Calculated properties

[DFT-HSE06] zinc-blende GaP in F-43m, Mg on Ga's site next to O on P's site, charge -1, spin 1/2, about Cs symmetry, nucleus: P with 4 Ga at 2.35 to 2.37 Å, 2.36 Å from the atom with the most spin, mean of 2 alike (remark: the isotropic part lacks core polarization): weakest principal phosphorus-31 hyperfine coupling = 101 MHz, middle principal phosphorus-31 HFC value by magnitude = 105 MHz, strongest principal phosphorus-31 hyperfine coupling = 153 MHz
[HISS] bixbyite In2O3 in Ia-3, N on O's site next to a vacancy of O, net spin 1 μB at charge +2 and 0 μB at charge +1, in a metastable form at charge +1 (remark: one charge is never the lowest (negative U); the host also self-traps holes; such values missed their lab check): emission bandwidth at 0 K for hole capture by a center of charge +1 = 0.45 eV